[HSE06 (partly with r2SCAN force constants) + T-matrix and Boltzmann transport] 3C-carborundum in F-43m, tin substituting for carbon, neutral charge state, defect density 1×10²⁰ cm⁻³ (remark: the same calculation in r2SCAN missed its lab check): average rate of phonon scattering by defects at 2 THz from bond-stiffness changes alone = 0.11 ns⁻¹, average rate of phonon scattering by defects at 3 THz from bond-stiffness changes alone = 0.63 ns⁻¹, average rate of phonon scattering by defects at 4 THz from bond-stiffness changes alone = 2.5 ns⁻¹, average rate of phonon scattering by defects at 6 THz from bond-stiffness changes alone = 28 ns⁻¹, average rate of phonon scattering by defects at 8 THz from bond-stiffness changes alone = 210 ns⁻¹, average rate of phonon scattering by defects at 12 THz from bond-stiffness changes alone = 110 ns⁻¹